Relaxed structures from a DFT study of H2 adsorbed on Si-terminated NiSi2(111) precovered with 13.0 Ni per nm²

They can include metastable forms and reference structures, such as a clean host or a free molecule. Learned potentials proposed many of the starting structures, and made any amorphous part.

A slab (H2Ni51Si72), relaxed in rev-vdW-DF2 with the first 54 atoms held:
125
Lattice="11.5344 0 0 -5.7672 9.9891 0 0 0 27.5" pbc="T T F"
Si 0 2.22 6
Si 3.845 2.22 6
Si 7.69 2.22 6
Si -1.922 5.55 6
Si 1.922 5.55 6
Si 5.767 5.55 6
Si -3.845 8.879 6
Si 0 8.879 6
Si 3.845 8.879 6
Ni 1.922 1.11 6.785
Ni 5.767 1.11 6.785
Ni 9.612 1.11 6.785
Ni 0 4.44 6.785
Ni 3.845 4.44 6.785
Ni 7.69 4.44 6.785
Ni -1.922 7.769 6.785
Ni 1.922 7.769 6.785
Ni 5.767 7.769 6.785
Si 0 0 7.57
Si 3.845 0 7.57
Si 7.69 0 7.57
Si -1.922 3.33 7.57
Si 1.922 3.33 7.57
Si 5.767 3.33 7.57
Si -3.845 6.659 7.57
Si 0 6.659 7.57
Si 3.845 6.659 7.57
Si 1.922 1.11 9.139
Si 5.767 1.11 9.139
Si 9.612 1.11 9.139
Si 0 4.44 9.139
Si 3.845 4.44 9.139
Si 7.69 4.44 9.139
Si -1.922 7.769 9.139
Si 1.922 7.769 9.139
Si 5.767 7.769 9.139
Ni 0 0 9.924
Ni 3.845 0 9.924
Ni 7.69 0 9.924
Ni -1.922 3.33 9.924
Ni 1.922 3.33 9.924
Ni 5.767 3.33 9.924
Ni -3.845 6.659 9.924
Ni 0 6.659 9.924
Ni 3.845 6.659 9.924
Si 0 2.22 10.709
Si 3.845 2.22 10.709
Si 7.69 2.22 10.709
Si -1.922 5.55 10.709
Si 1.922 5.55 10.709
Si 5.767 5.55 10.709
Si -3.845 8.879 10.709
Si 0 8.879 10.709
Si 3.845 8.879 10.709
Si -1.907 3.321 12.286
Si 1.936 3.323 12.281
Si 5.78 3.323 12.283
Si 0.016 6.649 12.289
Si -3.837 6.651 12.288
Si 3.858 6.651 12.282
Si -5.755 9.98 12.286
Si -1.909 9.986 12.288
Si 1.935 9.983 12.285
Ni 0.014 2.212 13.035
Ni 3.86 2.222 13.044
Ni 7.703 2.212 13.036
Ni -1.91 5.54 13.035
Ni 1.942 5.536 13.043
Ni 5.771 5.54 13.045
Ni -3.833 8.871 13.036
Ni 0.014 8.874 13.036
Ni 3.858 8.872 13.036
Si 1.937 1.104 13.918
Si 5.779 1.106 13.919
Si 9.625 1.104 13.921
Si 0.012 4.431 13.917
Si 7.698 4.431 13.92
Si -1.908 7.761 13.919
Si 1.936 7.759 13.919
Si 5.776 7.764 13.919
Si 3.858 4.433 13.985
Si 0.016 2.212 15.387
Si 3.861 2.211 15.391
Si 7.704 2.205 15.388
Si -1.914 5.544 15.387
Si 1.933 5.535 15.388
Si 5.781 5.548 15.39
Si -3.825 8.867 15.386
Si 0.015 8.869 15.387
Si 3.858 8.874 15.389
Ni 1.938 1.094 16.158
Ni 5.786 1.097 16.163
Ni 9.634 1.103 16.162
Ni 0.008 4.428 16.16
Ni 7.704 4.422 16.16
Ni -1.901 7.76 16.162
Ni 1.94 7.755 16.158
Ni 5.783 7.769 16.163
Ni 3.867 4.431 16.272
Ni 3.962 2.149 17.6
Ni 7.603 2.148 17.607
Ni 0.022 2.332 17.607
Ni -1.811 5.483 17.607
Ni 1.825 5.476 17.595
Ni 5.789 5.669 17.599
Ni -3.929 8.808 17.604
Ni 3.955 8.811 17.61
Ni 0.02 8.989 17.605
Si 5.779 3.417 18.025
Si 3.775 6.596 18.026
Si 0.013 0.07 18.07
Si 2.025 3.278 18.059
Si 9.559 3.279 18.079
Si -3.756 6.612 18.096
Si 0.01 6.733 18.068
Si -1.974 9.937 18.072
Si 2.007 9.941 18.111
Ni 1.938 1.097 18.669
Ni 9.631 1.103 18.68
Ni 7.702 4.429 18.67
Ni -1.905 7.763 18.684
Ni 1.934 7.753 18.669
Ni 3.869 4.434 18.792
H 3.621 4.095 20.384
H 4.105 4.779 20.383

A slab (H2Ni51Si72), relaxed in rev-vdW-DF2 with the first 54 atoms held:
125
Lattice="11.5344 0 0 -5.7672 9.9891 0 0 0 27.5" pbc="T T F"
Si 0 2.22 6
Si 3.845 2.22 6
Si 7.69 2.22 6
Si -1.922 5.55 6
Si 1.922 5.55 6
Si 5.767 5.55 6
Si -3.845 8.879 6
Si 0 8.879 6
Si 3.845 8.879 6
Ni 1.922 1.11 6.785
Ni 5.767 1.11 6.785
Ni 9.612 1.11 6.785
Ni 0 4.44 6.785
Ni 3.845 4.44 6.785
Ni 7.69 4.44 6.785
Ni -1.922 7.769 6.785
Ni 1.922 7.769 6.785
Ni 5.767 7.769 6.785
Si 0 0 7.57
Si 3.845 0 7.57
Si 7.69 0 7.57
Si -1.922 3.33 7.57
Si 1.922 3.33 7.57
Si 5.767 3.33 7.57
Si -3.845 6.659 7.57
Si 0 6.659 7.57
Si 3.845 6.659 7.57
Si 1.922 1.11 9.139
Si 5.767 1.11 9.139
Si 9.612 1.11 9.139
Si 0 4.44 9.139
Si 3.845 4.44 9.139
Si 7.69 4.44 9.139
Si -1.922 7.769 9.139
Si 1.922 7.769 9.139
Si 5.767 7.769 9.139
Ni 0 0 9.924
Ni 3.845 0 9.924
Ni 7.69 0 9.924
Ni -1.922 3.33 9.924
Ni 1.922 3.33 9.924
Ni 5.767 3.33 9.924
Ni -3.845 6.659 9.924
Ni 0 6.659 9.924
Ni 3.845 6.659 9.924
Si 0 2.22 10.709
Si 3.845 2.22 10.709
Si 7.69 2.22 10.709
Si -1.922 5.55 10.709
Si 1.922 5.55 10.709
Si 5.767 5.55 10.709
Si -3.845 8.879 10.709
Si 0 8.879 10.709
Si 3.845 8.879 10.709
Si -1.909 3.323 12.287
Si 1.934 3.323 12.286
Si 5.78 3.322 12.287
Si -3.833 6.653 12.286
Si 0.012 6.652 12.287
Si 3.858 6.652 12.287
Si -5.755 9.981 12.287
Si -1.91 9.982 12.287
Si 1.934 9.983 12.286
Ni 0.012 2.215 13.037
Ni 3.858 2.212 13.037
Ni 7.7 2.212 13.037
Ni -1.91 5.542 13.037
Ni 1.933 5.541 13.037
Ni 5.78 5.545 13.037
Ni -3.834 8.871 13.037
Ni 0.012 8.874 13.037
Ni 3.857 8.872 13.037
Si 1.933 1.102 13.922
Si 5.776 1.105 13.924
Si 9.624 1.104 13.922
Si 0.009 4.434 13.925
Si 3.857 4.434 13.922
Si 7.701 4.432 13.922
Si -1.911 7.763 13.922
Si 1.934 7.762 13.922
Si 5.776 7.764 13.924
Si 0.017 2.215 15.391
Si 3.855 2.214 15.391
Si 7.702 2.208 15.39
Si -1.912 5.543 15.392
Si 1.935 5.537 15.391
Si 5.784 5.545 15.39
Si -3.833 8.867 15.39
Si 0.017 8.874 15.39
Si 3.855 8.873 15.392
Ni 1.938 1.094 16.163
Ni 5.779 1.103 16.172
Ni 9.633 1.104 16.163
Ni 0.011 4.433 16.172
Ni 3.866 4.434 16.163
Ni 7.704 4.424 16.163
Ni -1.902 7.764 16.163
Ni 1.938 7.754 16.163
Ni 5.778 7.763 16.17
Ni 3.948 2.16 17.61
Ni 7.607 2.151 17.608
Ni 0.018 2.326 17.61
Ni -1.819 5.49 17.612
Ni 1.839 5.481 17.61
Ni 5.785 5.657 17.609
Ni -3.929 8.81 17.609
Ni 3.949 8.819 17.612
Ni 0.018 8.985 17.608
Si 0.012 0.069 18.076
Si 2 3.285 18.11
Si 9.559 3.285 18.075
Si 5.78 3.399 18.069
Si -3.767 6.615 18.111
Si 3.791 6.615 18.076
Si 0.012 6.728 18.075
Si -1.976 9.943 18.069
Si 2 9.944 18.109
Ni 1.934 1.098 18.685
Ni 9.627 1.106 18.686
Ni 3.861 4.436 18.685
Ni 7.7 4.428 18.686
Ni -1.907 7.766 18.686
Ni 1.933 7.758 18.686
H 5.579 1.221 20.905
H 5.793 1.093 21.614
